Simulation summary

[LAK on r²SCAN geometries] glassy InGaZnO4, O atom (bonded to 2 In and 1 Ga; 3.03 Å from the defect) at interstitial H (charge -1; as H on metal; nearest metals Zn at 1.6 Å, Zn at 1.7 Å, Ga at 2.5 Å, Ga at 2.8 Å and In at 3.5 Å) (remark: such values missed their lab check; a learned potential made the glass; usually not the lowest form at this charge; includes a lasting rearrangement of the glass): ¹⁷O quadrupolar coupling constant C_Q = 5.07 MHz